- Nb2ReO3 (P4/mmm), (001) surface: r2SCAN surface energy 1.6 J/m2